{"compound": "a free-standing (100) film of 6 cation layers cut from body-centred tetragonal (P42/mnm) GaN", "system": "indexed on a 5.5 × 5.5 × 3.2 Å cell, 2×1 cell, with 4 H2O taken up on each face per 35 Å² cell", "method": "r²SCAN on r²SCAN+rVV10 geometries", "remark": "not checked against measurements; sensitive to the arrangement of H", "magnitude of the vacuum-level offset between the two faces [eV]": 0.00}
{"compound": "gaseous GaMe(NEt2)", "system": "name: (diethylamido)(methyl)gallium", "method": "G0W0@ωB97X-D3(BJ)//ωB97X-D3(BJ)", "remark": "not checked against measurements", "vertical ionization energy from occupied level 7 (counted from the HOMO, degenerate levels as one) [eV]": 12.9, "vertical ionization energy from occupied level 8 (counted from the HOMO, degenerate levels as one) [eV]": 13.4, "vertical ionization energy from occupied level 9 (counted from the HOMO, degenerate levels as one) [eV]": 13.9, "vertical ionization energy from occupied level 10 (counted from the HOMO, degenerate levels as one) [eV]": 14.3, "vertical ionization energy from occupied level 11 (counted from the HOMO, degenerate levels as one) [eV]": 15.4, "vertical ionization energy from occupied level 12 (counted from the HOMO, degenerate levels as one) [eV]": 15.8}
{"compound": "second transition state in the aqueous cleavage of the Si-O bond of Si(OSiH3)(OH)F-OSiH3 (a cluster model of SiO2) by two HF", "system": "3 further explicit waters, etchant at 1 mol/L, its parts already together, associative path; at this point: 3 H transfers", "method": "B3LYP-D4/C-PCM", "Si-O bond distance (bond to the leaving group) [Å]": 1.822, "imaginary frequency magnitude [cm⁻¹]": 439}
{"compound": "InGaZnO4 (amorphous, quench rate = 3 K/ps)", "system": "O atom (neighbours Ga at 1.91 Å (which has 5 O), In at 2.07 Å (5 O), In at 2.12 Å (5 O); 2.42 Å from the defect) at an O vacancy (charge +2; the missing O was bonded to 3 In and 1 Zn; nearest metals In at 2.2 Å, In at 2.3 Å, In at 2.6 Å, Zn at 2.7 Å and Ga at 3.1 Å), broadened by 1 eV, energy scale aligned to the experimental peak of ZnO", "method": "r²SCAN with a full core hole", "remark": "such values missed their lab check; a learned potential made the glass", "O K-edge XANES onset energy at σ = 0.25 Mb [eV]": 531.51, "center of mass of the O K-edge XAS spectrum between 528 and 548 eV [eV]": 538.41, "O K-edge XANES peak energy (peak 1 of 5) [eV]": 532.7, "energy of the 2nd of 5 peaks in the O K-edge XANES [eV]": 534.4, "energy position of peak 3 of 5 in the O K-edge absorption spectrum [eV]": 536.8, "E_peak (O K-edge XAS, peak 4 of 5) [eV]": 538.1}
{"compound": "clean (111) surface of iridium", "system": "band of the C-C stretch of CH bonded to two C and Ru (the lower in wavenumber of 2 such; one mode per cell) at the reacting site after the step RuCp2 → Ru(C5H5)* + C5H5*, cell covering 1.0 square nanometres", "method": "rev-vdW-DF2", "remark": "not checked against measurements; the product may have lower forms", "infrared intensity per cell for polarization perpendicular to the surface [km/mol]": 4.8}
{"compound": "m-hafnia", "system": "substitutional titanium on the hafnium site next to substitutional yttrium on the hafnium site (Ti(Hf)–Y(Hf)), lowest-energy configuration for each charge state", "method": "r2SCAN", "remark": "the pair may not be bound; not checked against measurements", "Ω_rel for q = -2 with EF at the valence-band maximum [Å3]": 7.5, "ΔV_rel (q = -2, EF = EC) [Å3]": 5.8}
{"compound": "hydroxylated monoclinic ZrO2(-111), with 4.5 bridging OH per nm²", "system": "surface Zr atom (bonded to 6 O, and to O of the adsorbate; 1.6 Å below the adsorbate-free surface's top heavy atom) beside intact adsorbed MeCHO, coverage 0.75 per nm²", "method": "r²SCAN+rVV10", "remark": "a bond of the surface opens", "min. Zr-O bond distance [Å]": 2.09, "longest Zr–O bond length [Å]": 2.36, "Zr–O(ads) bond length [Å]": 2.06}
{"compound": "HfZrO4", "space_group": "Pc", "system": "Al on Hf's site next to Sc on Hf's site, polar orthorhombic phase, Hf and Zr in alternate (001) planes, charge -1, spin 1/2, about C1 symmetry, nucleus: Al with 6 O at 1.91 to 2.01 Å, part of the defect, 1.91 Å from the atom with the most spin", "method": "HSE06", "remark": "this charge is never the stable one", "²⁷Al CQ [MHz]": -3.80, "electric field gradient asymmetry parameter": 0.81, "local spin population from Voronoi analysis [electrons]": -0.010, "net s-electron spin within the atom's projector augmented-wave sphere [electrons]": -0.003, "atomic p spin population ρp (PAW sphere) [electrons]": -0.005, "d-projected spin magnetization within the atom's PAW sphere [electrons]": -0.001}
{"compound": "initially bare Si(111), with adatoms and rest atoms (2×2), then modified (added H: 15.6 per nm²)", "system": "recoil ejection of SiH3 from the surface, recoil: 3.928 eV to whole SiH3, direction: outward normal, surface attachment: 1 Si-Si bond, depth of group's Si below highest atom: 0.73 Å, cell: 1.54 nm², temperature: 0 K, one trajectory", "method": "r²SCAN molecular dynamics", "Δr_max of the slab atoms as the ejected SiH3 comes clear [Å]": 1.50}
{"compound": "Al8SbAs7", "space_group": "F-43m", "system": "substitutional selenium on the arsenic site (Se(As)), ordered alloy, site 24g, 4 × Al at ⟨d⟩ = 2.47 Å, μi = μi(elemental) for every species", "method": "HSE06", "remark": "not checked against measurements", "formation energy for EF in the middle of the band gap [eV]": -0.35, "q minimizing the formation energy E_f(q) at EF = Eg/2 above the VBM [e]": 1, "E_form at the VBM (q = +1) [eV]": -1.19}
{"compound": "adsorbate-free monoclinic WO3(001)", "system": "reaction InMe3 → InMe2* + Me* (dissociative adsorption), cell cross-section 1.08 nm² parallel to the surface", "method": "r²SCAN+rVV10", "remark": "not checked against measurements", "reaction energy from separated reactants to product [eV]": -0.87}
{"compound": "bare Mo(110)", "system": "band of the C-H stretch of CH bonded to two C and Mo (the higher in wavenumber of 2 such; 2 modes per cell) at the reacting site after the step aniline → NHPh* + H* (aniline dissociates at a bond to H), 1.1 nm² cell", "method": "PBEsol", "remark": "not checked against measurements; the product may have lower forms", "infrared intensity per cell for polarization perpendicular to the surface [km/mol]": 0.2}